DFT results

Q: What does DFT-PBEsol give for YMnO3 in P63cm?
A: The ΔE_f is -2.70 eV atom⁻¹.

Task: estimate the DFT-r2SCAN result for Sc3S4 in Cmmm.
Answer: ΔE_f -2.21 eV atom⁻¹

Q: What does DFT-r2SCAN give for 1212-type TlSr2CaCu2O7?
A: The ΔE_f is -1.88 eV atom⁻¹.

Q: What does DFT-HSE06 give for Ca2MoO5 in P1?
A: The ΔE_f is -2.59 eV atom⁻¹.

Task: estimate the DFT-r2SCAN result for Y2GeP in Cmcm.
Answer: ΔE_f -1.42 eV atom⁻¹

Task: estimate the DFT-r2SCAN result for hexagonal Laves phase ScRu2.
Answer: ΔE_f -0.40 eV atom⁻¹

Q: What does DFT-r2SCAN give for B1 rubidium fluoride (treated as non-magnetic)?
A: The ΔE_f is -2.88 eV atom⁻¹.
Experiment gives RbF (B1, Fm-3m) a formation enthalpy of -557.7 kJ/mol (298.15 K).

Task: estimate the DFT-r2SCAN result for SrCuSn2 in Cmcm.
Answer: ΔE_f -0.47 eV atom⁻¹

Q: What does r2SCAN+rVV10 give for CsS3Br2 in P-1?
A: The ΔE_f is -0.65 eV atom⁻¹.

Q: What does DFT-r2SCAN give for SrMg2Pd in Cmcm?
A: The ΔE_f is -0.45 eV atom⁻¹.

Task: estimate the r2SCAN+rVV10 result for chlorotrifluorosilane (SiClF3) in P21.
Answer: ΔE_f -2.92 eV atom⁻¹

Task: estimate the r2SCAN+D4 result for S in Pbcn.
Answer: ΔE_f 0.02 eV atom⁻¹
As measured, S (monoclinic, P21/c) has a formation enthalpy of 0.3 kJ/mol, or 0.0031 eV/atom (298 K, calorimetry).

Task: estimate the r2SCAN+rVV10 result for Al2SiTe in P-4m2.
Answer: ΔE_f -0.17 eV atom⁻¹

Task: estimate the r2SCAN+U+rVV10 result for MnTaOF5·4H2O in P21.
Answer: ΔE_f -1.96 eV atom⁻¹

Q: What does DFT-r2SCAN give for Ca2OsH6 in Fm-3m?
A: The ΔE_f is -0.71 eV atom⁻¹.

Task: estimate the DFT-r2SCAN result for Cu4MnSe4 in I-42m.
Answer: ΔE_f -0.34 eV atom⁻¹

Q: What does r2SCAN+rVV10 give for Pb4Ti2Sb2O13 in P1?
A: The ΔE_f is -2.09 eV atom⁻¹.

Task: estimate the DFT-r2SCAN result for PdBi in P63/mmc.
Answer: ΔE_f -0.30 eV atom⁻¹

Q: What does r2SCAN+rVV10 give for Ba2PBr in R-3m?
A: The ΔE_f is -1.85 eV atom⁻¹.

Q: What does DFT-r2SCAN give for V2Cr2C3 in Cmcm?
A: The ΔE_f is -0.27 eV atom⁻¹.

Q: What does DFT-HSE06 give for sodium lanthanum oxide (NaLaO2) in I41/amd?
A: The ΔE_f is -2.74 eV atom⁻¹.

Task: estimate the r2SCANh result for potassium ferrate (K2FeO4) in Pnma.
Answer: ΔE_f -1.46 eV atom⁻¹
When it is measured, the formation enthalpy is -1027 kJ/mol.

Task: estimate the r2SCAN+rVV10 result for CuAu2VTe4 in P-42m.
Answer: ΔE_f -0.19 eV atom⁻¹

Q: What does r2SCAN+rVV10 give for silicon monoselenide (SiSe) in Cmc21?
A: The ΔE_f is -0.33 eV atom⁻¹.